First-principles data

At the hybrid DFT (HSE06) level, Ge on W's site in free-standing monolayer 2H-WS2 (remark: such sites, shapes and spins missed their lab check) shows a Ge Bader charge, charge state -1 of 1.39 e, an overall spin moment when the charge is -2 of 0.0 Bohr magnetons, a Ge–S bond length to the nearest neighbor (q = -2) of 2.40 Å and a Ge Bader charge, charge state -2 of 1.42 e.
According to DFT (r2SCAN), Ge incorporated on the Ti sublattice in tetragonal lead titanium oxide in P4mm, tetragonal (remark: this charge state isn't settled) has a Bader charge on Ge for defect charge state q = +2 of 2.49 e and a Bader charge on Ge for defect charge state q = -2 of 1.44 e.
At the DFT (r2SCAN) level, Ge incorporated on the Se sublattice in zinc-blende ZnSe shows a Bader charge on Ge for defect charge state q = +2 of 0.37 e and a Bader charge on Ge for defect charge state q = -2 of -0.53 e.
At the DFT (r2SCAN) level, Ge incorporated on the Al sublattice in zinc-blende aluminium arsenide shows a Bader charge on Ge for defect charge state q = +1 of 0.56 e.
At the r2SCAN+rVV10 level, Ge incorporated on the As sublattice in As₂Se₃ (arsenic(III) selenide) in C2/m, monoclinic (4i site, CN = 6 (Se), mean d = 2.68 Å) shows a Bader charge on Ge for defect charge state q = +1 of 1.00 e, a Bader charge on Ge for defect charge state q = 0 of 0.87 e and a Bader charge on Ge for defect charge state q = -1 of 0.76 e.
At the DFT (r2SCAN) level, Ge incorporated on the Si sublattice in α-trisilicon tetranitride (Wyckoff 6c, CN = 4 (N), d_avg = 1.74 Å) shows a Bader charge on Ge for defect charge state q = 0 of 2.21 e and a Bader charge on Ge for defect charge state q = -2 of 1.14 e.
According to r2SCAN+rVV10, Ge incorporated on the Se sublattice in 2H-molybdenum(IV) selenide has a Bader charge on Ge for defect charge state q = -1 of -0.09 e and a Bader charge on Ge for defect charge state q = -2 of -0.15 e.
At the DFT (r2SCAN) level, Ge incorporated on the B sublattice in Al₇BN₈ in Cm, monoclinic (alloy with an ordered atomic arrangement) (remark: this charge state isn't settled) shows a Bader charge on Ge for defect charge state q = +1 of 2.08 e and a Bader charge on Ge for defect charge state q = -1 of 1.00 e.